Computed values

At the r2SCAN on r2SCAN+rVV10 geometries level, a C atom (in a molecule with no bond to the surface; bonded to 2 H, N and C; one of 4 alike) of intact adsorbed Hf(NEtMe)4 on amorphous SiO₂ surface at a coverage of 4.1 Si-CH₃ groups per nm² (adsorbed at an areal density of 0.69/nm²) (remark: one small patch, and a learned potential made the glass) shows a Q_Bader of C (ground state) of 0.39 e, a Bader charge on core-ionised C, counting the hole's positive charge of -0.74 e, a number of electrons gained by the adsorbate on core-hole formation from Bader analysis, which overestimates the charge transfer of 0.04 and a difference between the highest and lowest initial-state C 1s shifts of like atoms of 0.13 eV.
According to r2SCAN on r2SCAN+rVV10 geometries, a C atom (in C11H24N3Zr, which has no bond to the surface; bonded to 3 H and N; C-N 1.44 Å) of reacted ZrCp(NMe2)3 (turned into C11H24N3Zr (with H from the slab, with no bond to the surface)) on Ru(0001)-(1×1)-H with H in all fcc hollows (adsorbed at an areal density of 0.99/nm²) (remark: other products may be lower) has a Q_Bader of C (ground state) of 0.39 e.
According to r2SCAN on r2SCAN+rVV10 geometries, a C atom (in C11H13Hf; bonded to H, 2 C and Hf; one of 10 alike) of reacted HfCp2Me2 (split into C11H13Hf (on O) and CH3 (on Mo)) on Mo(110) surface with a 1/2 ML (2×1) oxygen overlayer in threefold sites (adsorbed at an areal density of 0.89/nm²) (remark: other products may be lower) has a Q_Bader of C (ground state) of -0.14 e, a Bader charge on core-ionised C, counting the hole's positive charge of -1.27 e, a number of electrons gained by the adsorbate on core-hole formation from Bader analysis, which overestimates the charge transfer of 0.50 and a difference between the highest and lowest initial-state C 1s shifts of like atoms of 0.17 eV.
According to r2SCAN on r2SCAN+rVV10 geometries, a C atom (bonded to 3 H and C) of intact adsorbed HexSH on monoclinic HfO₂(1̄11) hydroxylated to 2.3 bridged and 2.3 terminal OH groups/nm² (adsorbed at an areal density of 0.76/nm²) has a Q_Bader of C (ground state) of 0.05 e, a Bader charge on core-ionised C, counting the hole's positive charge of -1.12 e and a number of electrons gained by the adsorbate on core-hole formation from Bader analysis, which overestimates the charge transfer of 0.08.
At the r2SCAN on r2SCAN+rVV10 geometries level, a C atom (bonded to H and 2 C, and to Al of the surface) of intact adsorbed MgCp2 on amorphous Al₂O₃ with 7.2 OH groups/nm² (adsorbed at an areal density of 0.90/nm²) (remark: one small patch, and a learned potential made the glass; the surface is metastable, as it has a lower form; partly dissociated, with a bond stretched by over 18%; a bond of the surface opens) shows a Q_Bader of C (ground state) of -0.52 e, a Bader charge on core-ionised C, counting the hole's positive charge of -1.38 e and a number of electrons gained by the adsorbate on core-hole formation from Bader analysis, which overestimates the charge transfer of 0.15.
According to r²SCAN, the carbon-hydrogen pair (Cᵢ–Hᵢ) in 4H-silicon carbide (4H phase, q = +1, C lattice site with 4 C–Si distances of 1.88–1.90 Å) has a q_Bader(C) for one atom 0.5 Å from the defect center of -1.04 e, a q_Bader(C) for one atom 1.6 Å from the defect center of -1.31 e, an avg. Bader charge (2 Si sites, 2.0 Å from defect center) of 2.74 e, a q_Bader(Si) for one atom 2.2 Å from the defect center of 2.75 e, an avg. Bader charge (2 C sites, 2.3 Å from defect center) of -2.68 e and an avg. Bader charge (3 Si sites, 2.7 Å from defect center) of 2.72 e.
According to r2SCAN on r2SCAN+rVV10 geometries, a C atom (in C4H8O; bonded to 3 H and C) of reacted butanal (inserted into a surface Si-Si bond) on Cl-terminated Si(100)-(2×1) (one Cl per dimer atom) (adsorbed at an areal density of 0.85/nm²) (remark: other products may be lower) has a Q_Bader of C (ground state) of 0.00 e, a Bader charge on core-ionised C, counting the hole's positive charge of -1.09 e and a number of electrons gained by the adsorbate on core-hole formation from Bader analysis, which overestimates the charge transfer of 0.12.
At the r2SCAN on r2SCAN+rVV10 geometries level, a C atom (bonded to 2 H, N and C) of intact adsorbed (3-dimethylaminopropyl)dimethylindium on bare amorphous InGaZnO4 (coverage 0.86 per nm²) (remark: one small patch, and a learned potential made the glass; partly dissociated, with a bond stretched by over 18%; at best metastable, as a reacted form is lower) shows a Q_Bader of C (ground state) of 0.34 e, a Bader charge on core-ionised C, counting the hole's positive charge of -0.74 e and a number of electrons gained by the adsorbate on core-hole formation from Bader analysis, which overestimates the charge transfer of 0.15.